Simulation summary

Compound, Case, Functional, Remark, s-like net spin within the atom's PAW radius [electrons], Atomic p spin population (PAW sphere) [electrons], net spin of d character in the atom's projector augmented-wave sphere [electrons]
a-InGaZnO4 (cooling rate 270 K/ps), "Ga atom (neighbours O at 1.86, 1.87, 1.88 and 1.89 Å; nearest metal Ga at 3.10 Å; 4.35 Å from the defect) at an O vacancy with one H 3.7 Å away (charge 0; as H on metal; the missing O was bonded to 2 In and 1 Ga; the metals nearest to the vacant site are In at 2.0 Å, Zn at 2.2 Å, Zn at 2.6 Å, Zn at 2.7 Å and Ga at 2.9 Å)", HSE06 on r2SCAN geometries, a learned potential made the glass; it may ionize in a larger cell, 0.002, 0.001, 0.000